Simulation summary

MACE-MPA-0 (machine-learned potential) predicts that the neutral N vacancy (VN) (site 1 of 3) in Al5BN3As3 (P3m1) (48-atom simulation cell, with respect to the elemental phases) has a defect formation energy of 3.75 eV.

r²SCAN gives F substituting for O in YAgPd6O8 (Pm-3) (1 in 16) a substitution energy of -0.16 eV.